compound, system, method, remark, result
CH2 on clean Si(100)-p(2×2) with buckled dimers, "adsorbed as the whole molecule, 0.85 per square nanometre", r²SCAN+rVV10, -, "energy cost of deforming the surface to its adsorbed geometry 0.33 eV; adsorbate deformation energy 0.21 eV; adsorbate-surface interaction energy relative to the deformed fragments -5.36 eV; E_ads,nl (nonlocal dispersion part of the adsorption energy) -0.10 eV; zero-point energy change upon adsorption (ΔZPE) 0.22 eV; highest harmonic wavenumber of the adsorbate 3144 1/cm"
"N,N'-diisopropylformamidine adsorbed on α-cristobalite SiO2(101) with 4.9 single silanols per nm²", "adsorbed as the whole molecule, 0.61 per square nanometre", r²SCAN+rVV10, -, "energy cost of deforming the surface to its adsorbed geometry 0.46 eV; adsorbate deformation energy 0.20 eV; adsorbate-surface interaction energy relative to the deformed fragments -1.88 eV; E_ads,nl (nonlocal dispersion part of the adsorption energy) -0.48 eV"
AlCl3/fluorinated m-HfO2(-111) (18.3 F nm⁻²), "adsorbed as the whole molecule, 0.76 per square nanometre", r²SCAN+rVV10, "the surface is metastable, as it has a lower form; a bond of the surface opens", "energy cost of deforming the surface to its adsorbed geometry 1.64 eV; adsorbate deformation energy 0.79 eV; adsorbate-surface interaction energy relative to the deformed fragments -3.97 eV; E_ads,nl (nonlocal dispersion part of the adsorption energy) -0.29 eV; zero-point energy change upon adsorption (ΔZPE) 0.04 eV; highest harmonic wavenumber of the adsorbate 627 1/cm"
"NO adsorbed on bare TiN(111), ending in Ti", "coverage 1.08 per nm², intact", r²SCAN+rVV10, the slab's magnetism is unchecked; the slab's magnetism is probably much exaggerated, "energy cost of deforming the surface to its adsorbed geometry 0.21 eV; adsorbate deformation energy 1.94 eV; adsorbate-surface interaction energy relative to the deformed fragments -7.62 eV; E_ads,nl (nonlocal dispersion part of the adsorption energy) -0.17 eV; zero-point energy change upon adsorption (ΔZPE) 0.05 eV; highest harmonic wavenumber of the adsorbate 993 1/cm"
"NMe2Pr adsorbed on hydroxylated α-Al2O3(0001), with 15.3 bridging OH per nm²", "adsorbed as the whole molecule, 0.73 per square nanometre", r²SCAN+rVV10, -, "energy cost of deforming the surface to its adsorbed geometry 0.05 eV; adsorbate deformation energy 0.03 eV; adsorbate-surface interaction energy relative to the deformed fragments -0.90 eV; E_ads,nl (nonlocal dispersion part of the adsorption energy) -0.41 eV"
C2H4/β-Si3N4(0001) with 6.0 NH2 and 6.0 NH per nm², "adsorbed as the whole molecule, 0.67 per square nanometre", r²SCAN+rVV10, -, "energy cost of deforming the surface to its adsorbed geometry 0.00 eV; adsorbate deformation energy 0.00 eV; adsorbate-surface interaction energy relative to the deformed fragments -0.23 eV; E_ads,nl (nonlocal dispersion part of the adsorption energy) -0.13 eV; zero-point energy change upon adsorption (ΔZPE) 0.02 eV; highest harmonic wavenumber of the adsorbate 3211 1/cm"
"GaMe3 adsorbed on fluorinated anatase TiO2(101), with 5.2 terminal F and 5.2 bridging F per nm²", "coverage 0.86 per nm², intact", r²SCAN+rVV10, "the gap nearly closes, so it's sensitive to the cell and method", "energy cost of deforming the surface to its adsorbed geometry 0.08 eV; adsorbate deformation energy 0.06 eV; adsorbate-surface interaction energy relative to the deformed fragments -0.64 eV; E_ads,nl (nonlocal dispersion part of the adsorption energy) -0.28 eV"
SiH2Cl2 on Ir(111) bearing a (2×2) quarter layer of O at fcc sites, "adsorbed as the whole molecule, 0.98 per square nanometre", r²SCAN+rVV10, "at best metastable, as a reacted form is lower in r2SCAN+rVV10", "energy cost of deforming the surface to its adsorbed geometry 0.05 eV; adsorbate deformation energy 0.12 eV; adsorbate-surface interaction energy relative to the deformed fragments -1.04 eV; E_ads,nl (nonlocal dispersion part of the adsorption energy) -0.42 eV; zero-point energy change upon adsorption (ΔZPE) -0.02 eV; highest harmonic wavenumber of the adsorbate 2270 1/cm"
CH2F2 adsorbate on a bare m-ZrO2(-111) slab, "adsorbed as the whole molecule, 0.75 per square nanometre", r²SCAN+rVV10, -, "energy cost of deforming the surface to its adsorbed geometry 0.09 eV; adsorbate deformation energy 0.03 eV; adsorbate-surface interaction energy relative to the deformed fragments -0.96 eV; E_ads,nl (nonlocal dispersion part of the adsorption energy) -0.24 eV; zero-point energy change upon adsorption (ΔZPE) 0.04 eV; highest harmonic wavenumber of the adsorbate 3157 1/cm"